DFT results

HfO₂:(Y,Ta) in the polar Pca2₁ phase, on 6.25% and 6.25% of cation sites respectively, fully relaxed, one Hf₂₈Y₂Ta₂O₆₄ special quasirandom structure (SQS), single-domain, x_1 along the long axis and x_3 along P, with P referenced to fluorite
functional: hybrid DFT (HSE06)
remark: not checked against measurements
piezoelectric stress constant e33: -1.31 C/m2
piezoelectric stress constant e31: -1.96 C/m2
piezoelectric stress constant e32: -1.42 C/m2
piezoelectric stress constant e15: -0.31 C/m2
piezoelectric stress constant e24: 0.57 C/m2